[DFT (LDA)] Ti2ZnAl3 (Cmmm), (100) face, 3.8 Å thick: calculated E_gap = 0.00 eV